Simulation summary

1. MgNi2In4 (10-11) (space group R-3m), t_film = 7.4 Å: DFT-LDA work function 4.3 eV